Simulation summary

We ran r2SCAN on P substituting for Al at the coincidence θ-CuAl2–TaN interface (Al-terminated CuAl2(001), Ta-terminated WC-type TaN(0001)) (substituting on the most open Al site, one solute atom per 1.08 nm², matched at 3:15 surface cells, rotated by 15°, TaN strained by 0.1% and -3.7%) (remark: not checked against measurements; an idealized interface, with no sites tried inside the TaN) and found that its ΔE_seg from a substitutional site in bulk CuAl2 (negative = attractive) is -0.45 eV. When Mg-for-Cu substitution at the (112)[1-10] symmetric tilt grain boundary in the θ phase CuAl2 (one solute atom per 0.83 nm²) is calculated with RPBE (remark: not checked against measurements), the impurity segregation energy at the most favourable site with respect to a substitutional lattice site in bulk CuAl2 (negative = exothermic) is -0.85 eV.